DFT results

We ran RPBE on rev-vdW-DF2 geometries on single Mo atom on S-deficient freestanding monolayer 1H-TaS$_{2}$, one S atom removed from the top surface (remark: not checked against measurements) and found that its through-plane migration barrier across the sheet from the deepest site is 2.29 eV.

When the Si$_\text{C}$-N$_\text{i}$ associate in 4H-silicon carbide (P6$_{3}$mc, No. 186) (4H polytype, charge +1, on the C site with 4 Si at 1.88 to 1.90 Å, atom: C with 5 Si at 1.95 to 2.10 Å, 2.1 Å from the defect) is calculated with r²SCAN ΔSCF (remark: such values missed their lab check), the C 1s XPS chemical shift vs. the equivalent site in the defect-free crystal is 1.62 eV, the C 1s XPS chemical shift vs. the mean of all carbon sites in the defect-free crystal is 1.59 eV, the initial-state C 1s binding-energy shift with respect to the corresponding site in the pristine crystal is 1.90 eV and the final-state term of the C 1s CLS (referenced to the equivalent site in the defect-free bulk) is -0.28 eV.

We ran RPBE//rev-vdW-DF2 on RuCl(CO)$_{2}$ on the Ru/Si-terminated CsCl-type RuSi(110) surface (remark: the same calculation in rev-vdW-DF2 missed its lab check) and found that its E$_{form}$ (ref. Ru(s), CH$_{4}$(g), H$_{2}$O(g), HCl(g), H$_{2}$(g)) is 3.03 eV.

We ran RPBE ΔSCF on r²SCAN+rVV10 geometries on a C atom (in C4H4S; bonded to H, C and S, and to Al and Ru of the surface) of reacted thiophene (rearranged) on bare RuAl (110) substrate (coverage 1.00 per nm²) (remark: not checked against measurements; other products may be lower) and found that its core-level C 1s binding-energy shift (relative to C bonded to H, C and S in gaseous thiophene, after adding the adsorbate-free surface's work function) is -1.61 eV.

We ran PBEsol on r²SCAN+rVV10 geometries on an unsupported 5-cation-layer ZrO$_{2}$ ($\bar{1}$11) slab cleaved from the monoclinic P21/c phase (with 2 × (O replaced by NH) on each face per 44 Å² cell) (remark: not checked against measurements; sensitive to the arrangement of H) and found that its absolute vacuum-level difference between the two surfaces is 0.00 eV.

When OH-terminated α-cristobalite SiO$_{2}$(101) (4.9 single Si-OH per nm²) after uptake of 2.5 HF per nm² (1.63 nm² cell) is calculated with r²SCAN+rVV10 (remark: from a provisional projection), the average H–O ICOHP of added H bonded to 1 O is -9.36 eV and the ICOBI_avg (H–O) for added H with 1 H–O bonds is 0.76.

We ran r²SCAN+rVV10 on Ru(0001) slab, initially bare, with S surface coverage of 4.0 atoms per square nanometre (0.76 nm² cell) and found that its mean Bader charge (added S bonded to 3 Ru, in an hcp hollow) is -0.52 e and its mean S-Ru bond length (added S bonded to 3 Ru, in an hcp hollow) is 2.309 Å.

We ran HSE06//r²SCAN+rVV10 on a single Ag adatom on bare AlN(10-10) (remark: the same calculation in r2SCAN+rVV10 missed its lab check on barriers) and found that its adatom migration barrier for hopping in the most favorable direction is 0.292 eV and its E$_{d}$ (hopping, second easiest direction) is 0.613 eV.

When H$_\text{i}$ in cubic diamond (carbon) (net spin 0 μB at charge +1 and 1 μB at charge 0) is calculated with DD-r²SCAN (remark: from an extrapolated curve; such barriers missed their lab check, and real ones can be far lower), the classical electron-capture energy barrier from the crossing of the configuration-coordinate curves, initial charge +1 is 0.97 eV.

When the gas-phase reaction S(NEt2)2 → SH(NEt2) + EtN=CHMe is calculated with transition-state theory on PBE0-D3(BJ) (remark: not checked against measurements), the decadic logarithm of k∞ in s⁻¹ at a temperature of 200 °C is -9.3, the decadic logarithm of k∞ in s⁻¹ at a temperature of 300 °C is -5.3 and the decadic logarithm of k∞ in s⁻¹ at a temperature of 400 °C is -2.5.

We ran PBE0-D3(BJ)//ωB97X-D3(BJ) on the reactant complex of the gas-phase insertion Pt(CH3)2(cod) + SiCl2 → Pt(SiCl2CH3)(CH3)(cod) (singlet; cod: 1,5-cyclooctadiene) (remark: not checked against measurements) and found that its enthalpy at 298 K with respect to the infinitely separated reactants is -68.5 kJ mol⁻¹.

We ran LAK + Landauer transport on the Σ43 (761)[-111] symmetric tilt grain boundary in fcc Cu (remark: the same calculation in r2SCAN missed its lab check) and found that its resistance-area product is 0.0796 fΩ m², its electron reflection coefficient R (mean) is 8.49 % and its specific Landauer conductance (per unit area) is 1.067 ×10¹⁵ S/m².